Simulation summary

Crystal  Symmetry  Case  Theory  γ_surf [J/m2]
AlSb(BO3)2  R-3  (10-17) surface  r²SCAN+rVV10  0.63